Simulation summary

With rev-vdW-DF2, we obtain for CH₃F(a) → CH₃(a) + F(a) on CoAl(110)-Al/Co (remark: this method missed its lab check) an activation barrier from the adsorbed reactant of 0.87 eV and an energy of the transition state relative to the gas-phase reactant of 0.65 eV.
Calculations on the rutile phase of TiO₂ ((110) film at +1% biaxial strain, space group Imma) with r²SCAN+rVV10 (remark: not checked against measurements; its symmetry isn't settled) yield a strain energy relative to the stress-free cell of 10.1 meV per formula unit and a mean in-plane stress (positive if tensile) of 4.7 GPa.
Calculations on a Ga atom (bonded to 4 O and 1 H; to 4 O without the defect; 2.10 Å from the defect) at an O vacancy holding one H (charge -1; as H on metal; the missing O was bonded to 2 In and 1 Ga; nearest metals Ga at 2.1 Å, Ga at 2.3 Å, In at 2.6 Å, In at 2.8 Å and In at 3.5 Å) in InGaZnO₄ with an amorphous structure with HSE06 on r²SCAN geometries (remark: such values missed their lab check; a learned potential made the glass; it may ionize in a larger cell; metals trap two of the electrons, and in HSE06 such forms are almost never as stable as charge +1) yield a quadrupole coupling C_Q of ⁷¹Ga of 36.1 MHz.
Calculations on the gas-phase ion-pair formation e⁻ + MoO(OMe) → MoO⁻ + OCH3⁺ (rearranged) + e⁻ with PBE0-D3(BJ)//ωB97X-D3(BJ) (remark: not checked against measurements; a ground state's spin is unsure) yield a thermochemical threshold energy at 0 K of 10.77 eV.
Calculations on an O atom (bonded to 1 In, 1 Ga and 1 Zn; 2.22 Å from the defect) at interstitial H (charge +1; as a hydroxyl; nearest metals In at 2.6 Å, In at 2.7 Å, Zn at 2.9 Å, In at 3.2 Å and In at 3.3 Å) in amorphous InGaZnO_x (In/Ga/Zn molar ratio 4/2/3) with LAK on r²SCAN geometries (remark: such values missed their lab check; a learned potential made the glass; the sign means little, as η is near 1) yield a quadrupole coupling C_Q of ¹⁷O of -3.50 MHz.
Calculations on a neutral P atom on Ge's site in Ge(110):Cl (1.36 nm² cell) with rev-vdW-DF2//r²SCAN+rVV10 (remark: r2SCAN+rVV10 missed its lab check; includes the strain of a crowded layer) yield a segregation energy from the sixth atomic layer to the top atomic layer (negative if favourable) of -0.37 eV, a segregation energy from the sixth atomic layer to the second atomic layer (negative if favourable) of -0.48 eV, a segregation energy from the sixth atomic layer to the third atomic layer (negative if favourable) of -0.34 eV, a segregation energy from the sixth atomic layer to the fourth atomic layer (negative if favourable) of -0.04 eV and a segregation energy from the sixth atomic layer to the top atomic layer, with that site's Cl gone to the gas as ½ Cl2 (negative if favourable) of -0.15 eV.
With HSE06 (partly with r²SCAN force constants) + T-matrix and Boltzmann transport, we obtain for Co on Al's site in zinc-blende AlP (space group F-43m) (charge -1, 3 unpaired electrons, no free-carrier scattering, 1e20 defects/cm³) (remark: the same calculation in r2SCAN missed its lab check on dopants that give free carriers; leaves out scattering by the defect's spin or reorientation) a lattice thermal conductivity at 300 K (with only the defect's mass change) of 72.6 W/(m K).
With r²SCAN ΔSCF on r²SCAN+rVV10 geometries, we obtain for a Mo atom (bonded to 5 C, and to 4 Ru of the surface) of intact adsorbed Mo(C6H6)2 on clean Ru(0001) surface (coverage 0.99 per nm²) (remark: not checked against measurements; partly dissociated, with a bond stretched by over 18%; at best metastable, as a reacted form is lower; less sure for a transition metal in a compound) a core-level Mo 3d5/2 binding-energy shift (relative to Mo bonded to 12 C in gaseous Mo(C6H6)2, after adding the adsorbate-free surface's work function) of 0.42 eV, an initial-state part of the Mo 3d5/2 shift (relative to Mo bonded to 12 C in gaseous Mo(C6H6)2, after adding the adsorbate-free surface's work function) of 3.30 eV and a final-state (screening) part of the Mo 3d5/2 shift (relative to Mo bonded to 12 C in gaseous Mo(C6H6)2, after adding the adsorbate-free surface's work function) of -2.88 eV.
Calculations on an unsupported Ø 1.04 nm nanowire with [110] axial orientation, made of W (space group Im3̄m) (24 atoms per repeat) with DFT-r2SCAN (remark: magnetic here, unlike the bulk, perhaps spuriously) yield a mean change in bond length on relaxing from the ideal cut of -2.5 % and a largest distance between nuclei across the wire of 9.4 Å.
Calculations on Mo(NH₂)I* → MoI* + NH₂* on the Mo/N-terminated β-Mo₂N(001) surface with RPBE//rev-vdW-DF2 (remark: the program warned about an electronic state) yield an activation barrier from the adsorbed reactant of 1.19 eV.
Calculations on an isolated neutral Sr–Zr atom pair (lowest electronic state found, relative to the separate atoms) with scalar-relativistic LDA (remark: not checked against measurements) yield an interaction energy (0.3 Å apart) of 9461.8 eV, an interaction energy (0.35 Å apart) of 6309.4 eV, an interaction energy (0.4 Å apart) of 4427.9 eV, an interaction energy (0.45 Å apart) of 3229.2 eV, an interaction energy (0.5 Å apart) of 2310.6 eV and an interaction energy (0.6 Å apart) of 1255.6 eV.
With RPBE//r²SCAN+rVV10, we obtain for the reaction O-H* + ZrCp(NMe2)3 → O-Zr(C5H5)(NMe2)2* + HNMe2 (first ligand exchange) on hydroxylated monoclinic HfO₂(001) surface with a bridging OH density of 7.6 nm⁻² (1.06 nm² cell) (remark: not checked against measurements) an adsorption energy before reaction (negative if bound) of 2.13 eV, a reaction energy (from the separated reactants to the separated products) of 0.53 eV, a reaction energy (from the separated reactants to the separated products, at the best site found) of 0.52 eV and a reaction energy (from the separated reactants to the adsorbed products, before desorption) of 0.74 eV.
Calculations on calcium- and silicon-codoped wurtzite AlN, with 16.7% and 16.7% of cation sites occupied, respectively ((0001) film at -3% biaxial strain, one quasi-random Al32Ca8Si8N48 cell) with DFT (LDA) (remark: not checked against measurements) yield a static permittivity perpendicular to c (at fixed strain) of 9.12 and a static permittivity along c (at fixed strain) of 10.87.
Calculations on the gas-phase reaction SiCl4 + NH3 → SiCl3(NH2) + HCl with PBE0-D3(BJ) (remark: not checked against measurements; the barrier from the reactants' complex may be much higher) yield an activation enthalpy at 298 K (one step, from separated reactants) of 63.3 kJ/mol and an activation entropy at 298 K and 1 bar (one step, from separated reactants) of -139 J/(mol K).
With rev-vdW-DF2, we obtain for the reaction Si3H8* → SiH3SiH2SiH2* + H* on Si-terminated PtSi(011) (axes b < a < c) (remark: not checked against measurements) a reaction energy (each species adsorbed separately) of -1.37 eV.
Calculations on a substrate-free Hf₀.₅Zr₀.₅O₂ film 5 cation layers thick, cut parallel to the (1̄11) plane of the monoclinic P21/c crystal (Hf and Zr in alternate planes, with 1 × (O replaced by 2 Cl) on each face per 44 Å² cell) with r²SCAN on r²SCAN+rVV10 geometries (remark: not checked against measurements) yield a surface energy (mean of both faces, relative to the crystal and free HCl and H2O at 0 K) of 0.48 J/m2, an energy relative to the bulk monoclinic (P21/c) phase and free HCl and H2O at 0 K of 132.3 meV per cation, an energy change from the bare film (per O replaced by 2 Cl, taking up HCl and giving off H2O, negative if favorable) of -1.960 eV and a magnitude of the difference between its faces' vacuum levels of 0.03 eV.
With rev-vdW-DF2, we obtain for an ordered monolayer of the sulfonic acid C8H18O3S (R-SO3H → RSO3* + H*, R = octyl, H* on a surface anion) on adsorbate-free Cu₂O(111) (3.23 molecules per nm², 1 per cell) (remark: this kind of calculation missed its lab check; such changes were mostly too negative; a non-stoichiometric surface may be more stable; includes a rearrangement of the surface) a change in work function on coating (the step in the vacuum level, with no band bending) of -0.80 eV.
Calculations on Ir(CH3C(O)CHC(CH2)O)(acac) adsorbed on Al/Ir-terminated IrAl(110) (acac: acetylacetonate) with rev-vdW-DF2 (remark: this method missed its lab check) yield a formation energy (against Ir(s), CH4(g), H2O(g) and H2(g)) of 9.74 eV.
Calculations on the Al_Si defect in sinoite (N₂OSi₂) (charge 0, spin 1/2, about C1 symmetry, nucleus: O with 2 Si at 1.61 to 1.64 Å, 2.64 Å from the atom with the most spin) with DFT-HSE06 yield a principal ¹⁷O hyperfine value (smallest in size) of -7.12 MHz, a principal ¹⁷O hyperfine value (middle in size) of -7.14 MHz, a principal ¹⁷O hyperfine value (largest in size) of -21.3 MHz and a core-polarization part of the isotropic ¹⁷O hyperfine coupling of 3.54 MHz.
Calculations on Pca2₁ ZrO₂ with 3.12% Ba on cation sites, compensated by vacancies on 1.56% of O sites ((111) film at +3% biaxial strain, one quasi-random Zr31BaO63 cell, lowest unconstrained path found for polarization reversal in 32 formula units) with DFT (LDA) (remark: not checked against measurements) yield a switching barrier of 14.8 meV per formula unit.
Calculations on Cd on Zn's site at the intrinsic stacking fault on (111) in ZnSe (space group F-43m) (charge 0) with DFT-r2SCAN yield a Bader charge of Cd (on the site nearest the fault plane) of 0.81 e, a distance from Cd to its nearest atom (on the site nearest the fault plane) of 2.615 Å, a Bader charge of Cd (far from the fault) of 0.80 e, a distance from Cd to its nearest atom (far from the fault) of 2.611 Å and a relaxation volume (far from the fault) of 11.0 Å³.
Calculations on gaseous GaH2(AsH3)⁺ (singlet, cation of: (arsine)dihydridogallium) with ωB97X-D3(BJ) yield a zero-point energy of 1.057 eV and a highest harmonic wavenumber of 2396 cm-1.
Calculations on sphalerite-type GaN with Sb occupying 8.33% of the cation sublattice (stress-free, one quasi-random Ga44Sb4N48 cell) with r²SCAN+rVV10 yield a volume per cation site of 23.44 Å³.
Calculations on the Sb_Al defect in CuAu-I AlAs₂Ga (an ordered alloy) with DD-RSH-CAM (remark: a charge may not be stable) yield a lowest stable charge of -1 e.